With RPBE, we obtain for a Si dangling bond (backed by two Si and one Ge, a centre of the Pb family) near the interface of SiO2 on Si0.5Ge0.5(001) pseudomorphic to Si (0.9 Å into the Si0.5Ge0.5 from interface 1, total charge 0, reaction: Si-H → bare Si + H in a nearby bond) (remark: one path at one site in one model; more than one step, with one saddle converged; the products have a lower arrangement; the same calculation in HSE06 missed its lab check) a reverse barrier of 0.53 eV.
Calculations on a Si dangling bond (three O back bonds) near the SiO2/Si(001) interface (model 2) (2.6 Å into the amorphous SiO2 from interface 1, total charge +1, reaction: Si-H → bare Si + H on a nearby anion) with DFT-r2SCAN (remark: one path at one site in one model; the products have a lower arrangement; the same calculation in HSE06 missed its lab check) yield a reverse barrier of 0.42 eV.
Calculations on the reaction AsH2* + H* → AsH* + H2(g) (elimination from an adsorbed fragment; the group's H leaves with the other site's H) at the two atoms of one dimer (Ge-AsH2 and Ge-H) on otherwise H-saturated Ge(001)(2×1) (A = 2.56 nm² per surface cell) with RPBE//r2SCAN+rVV10 (remark: not checked against measurements; the path's product lies well above the lowest) yield a reverse barrier (from the adsorbed products) of 0.06 eV.
With HSE06-D3(BJ)//r2SCAN+rVV10, we obtain for the reaction O-GaEt2* + H2O2 → O-GaEt(OEt)* + H2O (oxidant's insertion; following O-H* + GaEt3 → O-GaEt2* + C2H6; the grafted Ga is bonded to one O and one OH of the surface) on α-cristobalite SiO2(101) at a hydroxyl coverage of 4.9 nm⁻² (one OH per silanol Si) (in-plane supercell area of 1.63 nm²) (remark: not checked against measurements; a higher saddle may lie on the way; the saddle covers only a later part of the step; the saddle covers only part of the step) a reverse barrier (from the adsorbed products) of 0.13 eV.